Q: What does TASK give for a Si dangling bond (backed by three C) near the interface of SiO2 on 4H-SiC(1-100) (0.4 Å into the 4H-SiC from interface 2) (remark: one site in one model; shallow levels aren't counted; a nearby site is lower; a lower state of another sort isn't counted)?
A: The trap charge state in equilibrium with EF at Ev of 4H-SiC is 1 e and the defect charge state with the Fermi level at the conduction band edge of 4H-SiC is -1 e.